Calculated properties

antiperovskite Sr3SnO (space group Pm-3m), +2.4% biaxial strain in the (001) plane by N12 => minimum optical phonon frequency ω_min at the Γ point (imaginary modes negative) 83.07 cm⁻¹
ScInY2N4 (space group Cm, monoclinic) by TASK => me* 0.41 m_e
Ta3Ni2 (space group I4/mmm, tetragonal) by PET-OMat-S (machine-learned potential) => atomic volume 15.3 Å³ per atom
ScAlN2 (space group R-3m, rhombohedral), [11-20] axis strained uniaxially by -0.8% by LDA => calculated smallest valence-to-conduction band gap at the same k-point 2.396 eV